DFT results

crystal, space group, case, theory, remark, isotropic hf interaction constant a of ⁶⁹Ga [MHz], "b(⁶⁹Ga) (axial hf term, A∥ = a + 2b) [MHz]"
wurtzite GaN, P63mc, "Mn on Ga's site next to Zn on Ga's site, charge -1, spin 2, about Cs symmetry, nucleus: Ga with 4 N at 1.92 to 1.95 Å, 3.2 Å from the atom with the most spin, mean of 2 alike", DD-PBE0 on HSE06 geometries, the isotropic part lacks core polarization, 13.2, 0.89